A (112)-oriented surface of orthorhombic NbCoP (space group Pnma) was studied in r2SCAN, where its surface energy equals 2.1 J/m².
A (111)-oriented surface of tetragonal Mo3B2 (space group P4/mbm) was studied in r2SCAN, where its surface energy equals 3.1 J/m².
Within r2SCAN, the (131) surface of Ni2As (space group Cmc21) (no spin) (remark: perhaps lowered by a distortion) is found to have a surface energy of 1.2 J/m².
Within r2SCAN+rVV10, a (0001)-oriented surface of hexagonal CsDyS2 (space group P6_3/mmc) (a different cut) (remark: may be polar) is found to have a surface energy of 1.4 J/m².
Within r2SCAN, the (10-11) surface of Lu2Mg7 (space group R3m) is found to have a surface energy of 0.7 J/m².
A (0001)-oriented surface of rhombohedral Sc6MoO12 (space group R-3) was studied in r2SCAN, where its surface energy equals 0.8 J/m².
A (0001)-oriented surface of hexagonal BiGeSe2I (space group P6_3mc) was studied in r2SCAN+D4, where its surface energy equals 0.1 J/m².
Within r2SCAN, a (111)-oriented surface of tulameenite (FePt2Cu) is found to have a surface energy of 1.8 J/m².
The (110) surface of PrNiSb (space group F-43m) (no spin) was studied in r2SCAN+rVV10, where its surface energy equals 1.4 J/m².
The (031) surface of InSe (space group Pnnm) was studied in r2SCAN+rVV10, where its surface energy equals 0.6 J/m².
Within LDA, a (001)-oriented surface of orthorhombic SrCa2Be2ZnSi3 (space group Cmcm) is found to have a surface energy of 1.2 J/m².
The (0001) surface of Ra2P2S6 (space group R-3m) was studied in r2SCAN+rVV10, where its surface energy equals 0.2 J/m².
The (110) surface of Y2ZnAl3 (space group Fmmm) was studied in r2SCAN, where its surface energy equals 1.3 J/m².
A (010)-oriented surface of orthorhombic NiSbO4 (space group Cmmm) was studied in r2SCAN, where its surface energy equals 0.5 J/m².
The (102) surface of WSi (space group P4/mmm) was studied in r2SCAN, where its surface energy equals 2.8 J/m².
A (211)-oriented surface of orthorhombic SrLaMg2O3F3 (space group Pmc2_1) was studied in r2SCAN, where its surface energy equals 1.0 J/m².
The (011) surface of PrCuS2 (space group P21/c) was studied in r2SCAN, where its surface energy equals 0.6 J/m².
A (010)-oriented surface of orthorhombic NiPbGe (space group Cmcm) (different cut, spin-unpolarized) was studied in r2SCAN, where its surface energy equals 0.3 J/m².
Within r2SCAN, a (102)-oriented surface of tetragonal V5W3Re10Al2 (space group I4/mmm) is found to have a surface energy of 3.6 J/m².
Within PBEsol, a (01-15)-oriented surface of rhombohedral Zr5CN4 (space group R-3m) is found to have a surface energy of 2.2 J/m².
A (010)-oriented surface of orthorhombic Ba2PbMoO6 (space group Cmc2_1) was studied in r2SCAN, where its surface energy equals 0.3 J/m².
Within r2SCAN, a (010)-oriented surface of orthorhombic TbRu2P (space group Pnma) is found to have a surface energy of 1.6 J/m².
A (110)-oriented surface of β-sodium metagallate was studied in r2SCAN (remark: may be polar), where its surface energy equals 1.3 J/m².
Within r2SCAN, a (331)-oriented surface of cubic WCo6Ge (space group Fm-3m) is found to have a surface energy of 2.3 J/m².